Computed values

At the rev-vdW-DF2 level, the neutral point defect Pt_Se in 1T-PtSe₂ (+2.4% biaxial strain in the (0001) plane, 27-atom supercell) shows a mean outward relaxation of the nearest neighbours around the defect of -0.042 Å and a maximum atomic displacement in the host lattice of 0.162 Å.

At the PBEsol level, the neutral point defect Zr_Si (site 2 of 2) in ordered Hf₀.₅Zr₀.₅SiO₄ (I-4m2) (supercell of 36 atoms) shows a mean outward relaxation of the nearest neighbours around the defect of 0.205 Å and a maximum atomic displacement in the host lattice of 0.525 Å.

At the LDA level, the neutral point defect V_O (next to 2 Nb, 3 O and 2 Y) in yttrium niobium oxide YNbO₄ (P2₁) (supercell of 24 atoms) shows a mean outward relaxation of the nearest neighbours around the defect of -0.021 Å and a maximum atomic displacement in the host lattice of 0.092 Å.

At the PBEsol level, the neutral point defect V_O (next to 1 Sc, 1 Ta and 1 Y) in yttrium scandium tantalum oxide YScTa₂O₈ (P2) (supercell of 24 atoms) shows a mean outward relaxation of the nearest neighbours around the defect of -0.029 Å and a maximum atomic displacement in the host lattice of 0.182 Å.

According to PBEsol, the neutral point defect V_C in C₃NSc₄ (Pm-3m) (supercell of 32 atoms) has a mean outward relaxation of the nearest neighbours around the defect of 0.106 Å and a maximum atomic displacement in the host lattice of 0.109 Å.

At the PBEsol level, a neutral C vacancy (next to 6 Ta) in Ta2Nb2C3 (R3m) (28-atom cell) shows a mean outward relaxation of the nearest neighbours around the defect of 0.006 Å and a maximum atomic displacement in the host lattice of 0.058 Å.

According to PBE, the neutral point defect V_Ti in Ti-Mo-Co-Al compound TiMoCoAl₅ (P4/mmm) (supercell of 32 atoms) has a mean outward relaxation of the nearest neighbours around the defect of -0.031 Å and a maximum atomic displacement in the host lattice of 0.131 Å.

At the PBEsol level, a neutral Co vacancy in layered LiCoO2 (R-3m) (28-atom cell) shows a mean outward relaxation of the nearest neighbours around the defect of 0.175 Å and a maximum atomic displacement in the host lattice of 0.187 Å.

According to PBEsol, a neutral Co-on-Si antisite in ZrTiCoSi2 (I-4m2) (25-atom cell) has a mean outward relaxation of the nearest neighbours around the defect of -0.065 Å and a maximum atomic displacement in the host lattice of 0.309 Å.

At the r²SCAN level, the neutral point defect V_Cl in hexagonal Cl₃La (supercell of 24 atoms) shows a mean outward relaxation of the nearest neighbours around the defect of -0.036 Å and a maximum atomic displacement in the host lattice of 0.143 Å.

At the PBEsol level, a neutral Al vacancy in WAl12 (Im-3) (26-atom cell) shows a mean outward relaxation of the nearest neighbours around the defect of -0.027 Å and a maximum atomic displacement in the host lattice of 0.240 Å.

According to r²SCAN, the neutral point defect V_Ti in titanium tantalum silicide TiTaSi₄ (F222) (supercell of 36 atoms) has a mean outward relaxation of the nearest neighbours around the defect of -0.029 Å and a maximum atomic displacement in the host lattice of 0.145 Å.

According to PBE, the neutral point defect Zn_S (site 5 of 6) in ordered Hg₀.₁₂₅Zn₀.₈₇₅S₀.₇₅Se₀.₂₅ (Cm) (supercell of 32 atoms) has a mean outward relaxation of the nearest neighbours around the defect of 0.129 Å and a maximum atomic displacement in the host lattice of 0.337 Å.

According to PBE+D3(BJ), the neutral point defect V_Mo in ordered W₀.₅Mo₀.₅Te₂ (P2₁/m) (supercell of 24 atoms) has a mean outward relaxation of the nearest neighbours around the defect of 0.014 Å and a maximum atomic displacement in the host lattice of 0.603 Å.

At the PBEsol level, the neutral point defect V_Al (next to 4 As) in ordered Ga₀.₂₅Al₀.₇₅P₀.₂₅As₀.₇₅ (Pm) (supercell of 32 atoms) shows a mean outward relaxation of the nearest neighbours around the defect of -0.289 Å and a maximum atomic displacement in the host lattice of 0.309 Å.

According to PBEsol, the neutral point defect V_Cd (site 4 of 4) in ordered CdSe₀.₂₅Te₀.₇₅ (P3m1) (supercell of 32 atoms) has a mean outward relaxation of the nearest neighbours around the defect of -0.275 Å and a maximum atomic displacement in the host lattice of 0.334 Å.

According to PBEsol, the neutral point defect V_Cr (site 2 of 2) in molybdenum chromium boride MoCr₃B₄ (Amm2) (supercell of 24 atoms) has a mean outward relaxation of the nearest neighbours around the defect of -0.031 Å and a maximum atomic displacement in the host lattice of 0.050 Å.

At the PBE level, the neutral point defect V_Sn (site 2 of 2) in ordered Mg₀.₅Zn₀.₅SnO₃ (R3) (supercell of 40 atoms) shows a mean outward relaxation of the nearest neighbours around the defect of 0.240 Å and a maximum atomic displacement in the host lattice of 0.493 Å.

At the PBEsol level, the neutral point defect V_O (next to 1 Hf and 2 Zr) in ordered Hf₀.₅Zr₀.₅O₂ (I-4m2) (supercell of 30 atoms) shows a mean outward relaxation of the nearest neighbours around the defect of -0.003 Å and a maximum atomic displacement in the host lattice of 0.052 Å.

At the r²SCAN level, the neutral point defect Th_Y in Y-Th compound YTh₃ (Pm-3m) (supercell of 32 atoms) shows a mean outward relaxation of the nearest neighbours around the defect of -0.010 Å and a maximum atomic displacement in the host lattice of 0.010 Å.

According to PBEsol, the neutral point defect Zr_Hf in ordered Hf₀.₅Zr₀.₂₅Ti₀.₂₅O₂ (I-42m) (supercell of 24 atoms) has a mean outward relaxation of the nearest neighbours around the defect of 0.015 Å and a maximum atomic displacement in the host lattice of 0.016 Å.

According to r²SCAN, the neutral point defect V_Te (next to 2 Pd, 1 Pt and 1 Te) in platinum palladium telluride PtPdTe₄ (P2₁/c) (supercell of 24 atoms) has a mean outward relaxation of the nearest neighbours around the defect of 0.037 Å and a maximum atomic displacement in the host lattice of 0.193 Å.

According to r²SCAN, a neutral P vacancy (site 2 of 2) in In2Ga2P3As (Cmm2) (32-atom cell) has a mean outward relaxation of the nearest neighbours around the defect of -0.118 Å and a maximum atomic displacement in the host lattice of 0.499 Å.

At the PBEsol level, the neutral point defect V_Ni in Ni-Cu-Zn compound NiCuZn₂ (Pmmm) (supercell of 32 atoms) shows a mean outward relaxation of the nearest neighbours around the defect of -0.014 Å and a maximum atomic displacement in the host lattice of 0.054 Å.

At the PBE+D3(BJ) level, the neutral point defect V_S in NbS₂Se₂W (P-6m2) (supercell of 24 atoms) shows a mean outward relaxation of the nearest neighbours around the defect of -0.023 Å and a maximum atomic displacement in the host lattice of 0.036 Å.

At the PBE level, the neutral point defect V_Li (site 3 of 4) in ordered Na₀.₅Li₀.₅S (P3m1) (supercell of 48 atoms) shows a mean outward relaxation of the nearest neighbours around the defect of 0.129 Å and a maximum atomic displacement in the host lattice of 0.159 Å.

According to rev-vdW-DF2, the neutral point defect W_Se (next to 3 W) in ordered W₀.₅Mo₀.₅Se₂ (P-6m2) (supercell of 24 atoms) has a mean outward relaxation of the nearest neighbours around the defect of -0.159 Å and a maximum atomic displacement in the host lattice of 0.159 Å.

According to PBEsol, the neutral point defect Ni_S in vaesite (NiS₂) (supercell of 24 atoms) has a mean outward relaxation of the nearest neighbours around the defect of 0.059 Å and a maximum atomic displacement in the host lattice of 0.175 Å.

According to PBEsol, a neutral Ti vacancy (site 1 of 2) in ZrTi3Si8 (Amm2) (36-atom cell) has a mean outward relaxation of the nearest neighbours around the defect of -0.096 Å and a maximum atomic displacement in the host lattice of 0.174 Å.

According to r²SCAN, the neutral point defect V_Mn in manganese oxide MnO (R-3m) (supercell of 28 atoms) has a mean outward relaxation of the nearest neighbours around the defect of 0.234 Å and a maximum atomic displacement in the host lattice of 0.248 Å.

At the PBEsol level, the neutral point defect V_As (site 6 of 6) in gallium aluminum arsenide GaAl₅As₆ (P3m1) (supercell of 36 atoms) shows a mean outward relaxation of the nearest neighbours around the defect of -0.329 Å and a maximum atomic displacement in the host lattice of 0.566 Å.

According to PBEsol, the neutral point defect Ti_Ir in titanium iridium oxide TiIrO₄ (Cmmm) (supercell of 24 atoms) has a mean outward relaxation of the nearest neighbours around the defect of -0.014 Å and a maximum atomic displacement in the host lattice of 0.055 Å.